DFT results

We ran r2SCAN on the Zr-Ir-Al compound Zr₂Ir₂Al in Immm and found that its absolute value of the nuclear quadrupole coupling constant of aluminum is 17.6 MHz and its Al NQR frequency ν_NQR (highest line) is 4.91 MHz.
When hafnium zirconium niobium oxide (Hf₂ZrNbO) in P4/mmm is calculated with r2SCAN, the absolute value of the nuclear quadrupole coupling constant of zirconium is 14.9 MHz, the Zr NQR frequency ν_NQR (highest line) is 4.47 MHz, the principal EFG component Vzz at the Nb site is -1.47 ×10²¹ V/m², the electric field gradient asymmetry η at the niobium nucleus is 0.00, the absolute value of the nuclear quadrupole coupling constant of niobium is 11.4 MHz and the Nb NQR frequency ν_NQR (highest line) is 1.90 MHz.
When copper titanium tin sulfide (CuTiSnS₄) in Imma is calculated with r2SCAN, the absolute value of the nuclear quadrupole coupling constant of titanium is 17.1 MHz, the Ti NQR frequency ν_NQR (highest line) is 3.62 MHz, the principal EFG component Vzz at the Sn site is -1.11 ×10²¹ V/m² and the electric field gradient asymmetry η at the tin nucleus is 0.44.
We ran r2SCAN+rVV10 on the Ba-Sn-Bi compound Ba₂Sn₃Bi₂ in C2/m and found that its absolute value of the nuclear quadrupole coupling constant of bismuth is 617 MHz and its Bi NQR frequency ν_NQR (highest line) is 94.9 MHz.
We ran r2SCAN on Sr2CrPt4Ga3 in P-4m2 and found that its absolute value of the nuclear quadrupole coupling constant of chromium is 0.775 MHz and its Cr NQR frequency ν_NQR (highest line) is 0.387 MHz.
We ran r2SCAN+rVV10 on the Ba-Sr-Pd compound BaSrPd in P3m1 and found that its absolute value of the nuclear quadrupole coupling constant of strontium is 4.79 MHz, its Sr NQR frequency ν_NQR (highest line) is 0.799 MHz, its principal EFG component Vzz at the Pd site is -0.20 ×10²¹ V/m², its electric field gradient asymmetry η at the palladium nucleus is 0.00, its absolute value of the nuclear quadrupole coupling constant of palladium is 3.12 MHz and its Pd NQR frequency ν_NQR (highest line) is 0.935 MHz.
When barium cobalt indium oxide (Ba₂CoInO₅) in P2₁ is calculated with r2SCAN+U, the absolute value of the nuclear quadrupole coupling constant of indium is 142 MHz and the In NQR frequency ν_NQR (highest line) is 23.5 MHz.
We ran r2SCAN on lanthanum scandium rhodium arsenide (La₂ScRh₃As₄) in P4̄m2 and found that its absolute value of the nuclear quadrupole coupling constant of scandium is 7.67 MHz and its Sc NQR frequency ν_NQR (highest line) is 1.64 MHz.